| Crystal | Space group | System | Method | Remark | Result |
|---|---|---|---|---|---|
| Zr6N2O | Pnnm, #58 | (001) surface plane, 19.5 Å thick film | LDA | doubtful: it includes the strain energy of another functional's geometry | γ_surf 2.44 J/m² |
| Cu3Au-type MnPd3 | - | (111) surface plane, 8.9 Å thick film | GGA-PBEsol | - | average nearest-neighbor distance ⟨dNN⟩ 2.678 Å; slab thickness between the outermost nuclei 6.677 Å; minimum interatomic distance 2.671 Å |
| In4ClI3 | Cmmm | Zn substituting for In (next to 1 Cl and 5 I), 1 in 16 | HSE06 | doubtful: the cells may differ in a second way, such as a distortion that only some of them made, so their differences needn't come from the stated change | computed max. energy gap near EF 0.795 eV; computed E_LUMO − E_HOMO 0.795 eV |
| In2GeSiO7 | Cm | neutral Si vacancy, 44-atom cell, from the pure elements | GGA-PBEsol | doubtful: the cell isn't fully relaxed | formation energy E_f 12.67 eV |
| SrScP | P4/nmm, #129 | substitutional boron on the phosphorus site (B_P), substitution level 1/8 | r²SCAN+rVV10 | - | density of states within about 0.4 eV of the Fermi energy 0.713 states/eV per atom |
| CoPt | - | (10-10) surface slab, approximately 9 Å thick, with Pd on the outermost Pt sites | HSE06 | - | density of states within about 0.2 eV of the Fermi energy 0.369 states/eV per atom; spin polarization P close to the Fermi level -31.35 %; maximum local spin moment 2.258 Bohr magnetons |
| GaAl2Sb3 | Cc | (010) surface, 6.5 Å film | r²SCAN+D4 | doubtful: it includes the strain energy of another functional's geometry | γ_surf 0.72 J/m² |
| ordered In0.5Ga0.5MnO3 | R3, #146 | - | r²SCAN | - | maximum local spin moment 4.123 Bohr magnetons |
| LiCaUF8 | I-4, #82 | neutral interstitial hydrogen (H_i), 33-atom simulation cell, with respect to the elemental phases | BEEF-vdW | doubtful: it includes the strain energy of another functional's geometry | formation energy E_f -0.47 eV |
| LiCa2NTe | P4/mmm, #123 | neutral vacant tellurium site (Va_Te), 30-atom simulation cell, with respect to the elemental phases | HSE06 | doubtful: it includes the strain energy of another functional's geometry | formation energy E_f 4.20 eV |
| MgCuAgGeO4 | I-4 | - | vdW-DF-C09 | doubtful: the cell and its end members may not have kept one structure | mixing energy relative to MgAg2GeO4 and MgCu2GeO4 in the I-4 structure 0.039 meV/atom |
| V15Pt | Pm-3m | neutral Pt-on-V antisite (site 1 of 4), 32-atom cell, V-rich | rMS-RPBEl | doubtful: it includes the strain energy of another functional's geometry | formation energy E_f 0.66 eV |